DFT results

Crystal, Space group, Case, Method, Remark, Energy relative to the P3m1 order [meV/atom]
ScInN2, R-3m, -, PBE0, doubtful: it includes the strain energy of another functional's geometry, 7.888
Mo2S3Se, P-6m2, -, PBE+D3(BJ), -, 2.304
Zn2SeTe, "Cm, No. 8", -, HSE06, doubtful: it includes the strain energy of another functional's geometry, -5.185
MoSSe, "P-6m2, No. 187", "P-6m2-ordered, unlike-pair fraction 5%", LDA, doubtful: it includes the strain energy of another functional's geometry, 0.328
W2SSe3, "P-6m2, No. 187", "P-6m2-ordered, unlike-pair fraction 15%", PET-OMAD-S+D3(BJ) (machine-learned potential), -, 2.946
Sn3S2Se4, P-3m1, P-3m1 order with 33% unlike pairs, PBE+rVV10L, doubtful: it includes the strain energy of another functional's geometry, 0.309
PtSSe, "C2, No. 5", -, r2SCAN, doubtful: it includes the strain energy of another functional's geometry, -7.918
tantalum tungsten molybdenum phosphide (TaWMoP3), "P-6m2, No. 187", "P-6m2-ordered, unlike-pair fraction 0%", SevenNet-l3i5 (machine-learned potential), -, 4.130
zirconium niobium nitride (ZrNbN2), "R-3m, No. 166", -, PBEsol, doubtful, -11.23
MgZnO2, Pmn21, -, PBE0, doubtful: it includes the strain energy of another functional's geometry, -0.387
W2S3Se, P-3m1, -, PBEsol, doubtful: it includes the strain energy of another functional's geometry, 0.927
Mo2SSe3, "P-3m1, No. 164", "P-3m1-ordered, unlike-pair fraction 20%", GFN1-xTB (tight binding), doubtful: it relaxed to a cell whose proportions differ from the given one's by over 8%, 1.737
hafnium tantalum niobium carbide (HfTaNbC3), "P-3m1, No. 164", "P-3m1-ordered, unlike-pair fraction 33%", LAK, doubtful: it includes the strain energy of another functional's geometry, 5.766
WSSe, P-3m1, P-3m1 order with 15% unlike pairs, GFN1-xTB (tight binding), doubtful: it relaxed to a cell whose proportions differ from the given one's by over 8%, -6.847
indium gallium phosphide (InGaP2), "Pmc21, No. 26", "Pm-ordered, unlike-pair fraction 67%", LDA, doubtful: it includes the strain energy of another functional's geometry, -17.99
hafnium zirconium molybdenum nitride (Hf2ZrMoN4), "P-6m2, No. 187", "P-6m2-ordered, unlike-pair fraction 0%", PBE, doubtful: it includes the strain energy of another functional's geometry, 2.678
titanium tantalum niobium carbide (TiTaNbC3), "P-3m1, No. 164", "P-3m1-ordered, unlike-pair fraction 33%", LDA, doubtful: it includes the strain energy of another functional's geometry, 0.009
tantalum niobium vanadium nitride (TaNbVN3), "P-6m2, No. 187", "P-6m2-ordered, unlike-pair fraction 0%", LAK, doubtful: it includes the strain energy of another functional's geometry, 2.038
tantalum niobium carbide (TaNbC2), "P-3m1, No. 164", -, r2SCAN, doubtful: it includes the strain energy of another functional's geometry, 1.270
hafnium tungsten vanadium carbide (HfWVC3), "P-3m1, No. 164", "P-3m1-ordered, unlike-pair fraction 33%", RPBE, doubtful: it includes the strain energy of another functional's geometry, 4.847
In4SeS3, P-3m1, P-3m1 order with 0% unlike pairs, optB88-vdW, doubtful: it includes the strain energy of another functional's geometry, -0.237
scandium aluminum nitride (ScAlN2), "Pmn21, No. 31", "Pm-ordered, unlike-pair fraction 50%", SevenNet-l3i5 (machine-learned potential), -, -59.39
yttrium indium aluminum nitride (YInAlN3), "P-3m1, No. 164", "P-3m1-ordered, unlike-pair fraction 0%", PBE+rVV10L, doubtful: it includes the strain energy of another functional's geometry, -5.068
indium gallium antimonide (InGaSb2), "Cm, No. 8", "Cm-ordered, unlike-pair fraction 54%", PBEsol, -, -4.195